First-principles data

crystal, system, functional, remark, result
"vacancy-compensated Ca-doped Pca2₁ HfO2, Ca on 9.38% of cation sites and vacancies on 4.69% of O sites", "relaxed lattice parameters and positions (zero stress), one Hf29Ca3O61 SQS, no configurational averaging", r2SCAN+rVV10, the polar phase is strongly distorted; a more distorted form of the stress-free polar phase is lower, unit-cell volume per cation site 33.51 Å^3; mean polar displacement of the anions from their fluorite sites 0.186 angstrom
wurtzite AlN with B on 4.17% of the cation sites, "stress-free, one quasi-random Al46B2N48 cell, lowest unconstrained path found for polarization reversal in 48 formula units", r2SCAN+rVV10, -, transition-state volume per cation 20.71 Å^3; lattice parameter ratio c/a of the transition-state structure 1.617; calculated VBM–CBM gap (at the transition state) 4.45 eV
"vacancy-compensated Lu-doped Pca2₁ Hf0.5Zr0.5O2, Lu on 6.25% of cation sites and vacancies on 1.56% of O sites", "(111) growth plane, -2% biaxial strain, disorder represented by a single quasi-random Hf15Zr15Lu2O63 supercell", r2SCAN+rVV10, -, unit-cell volume per cation site 33.01 Å^3; mean polar displacement of the anions from their fluorite sites 0.281 angstrom; mean in-plane stress (tensile positive) -8.1 GPa
wurtzite GaN doped with 8.33% Gd on the cation sites, "(0001) growth plane, +3% biaxial strain, disorder represented by a single quasi-random Ga44Gd4N48 supercell", r2SCAN+rVV10, -, unit-cell volume per cation site 24.62 Å^3; c/a axial ratio 1.537; ⟨u⟩ 0.3878; mean in-plane stress (tensile positive) 10.4 GPa
wurtzite AlN in which Hf replaces 8.33% of the cations and C replaces 8.33% of the anions, "no applied stress, one quasirandom Al44Hf4C4N44 supercell, lowest-energy route found for polarity inversion of 48 f.u., path unconstrained", r2SCAN+rVV10, -, transition-state volume per cation 21.93 Å^3; lattice parameter ratio c/a of the transition-state structure 1.572; calculated VBM–CBM gap (at the transition state) 3.48 eV
"Lu-substituted GaN in the layered hexagonal phase, kept flat, with Lu at 16.7% cation-site occupancy", "on a wurtzite-phase (0001) template at +2% epitaxial strain, single quasirandom Ga40Lu8N48 supercell", r2SCAN+rVV10, -, unit-cell volume per cation site 23.28 Å^3; c/a axial ratio 1.455; mean in-plane stress (tensile positive) -8.8 GPa
"tetragonal (P42/nmc) ZrO2 with Ge on 12.5% of the cation sites, with the dopants filling adjacent cation planes in turn, normal to the polar phase's c axis", "stress-free, Zr28Ge4O64 cell", r2SCAN+rVV10, -, unit-cell volume per cation site 33.18 Å^3
polar orthorhombic (Pca21) Hf0.5Zr0.5O2 with Ge on 6.25% of the cation sites, "(001) film at -2% biaxial strain, one quasi-random Hf15Zr15Ge2O64 cell", r2SCAN+rVV10, -, unit-cell volume per cation site 32.52 Å^3; mean polar displacement of the anions from their fluorite sites 0.265 angstrom; mean in-plane stress (tensile positive) -9.1 GPa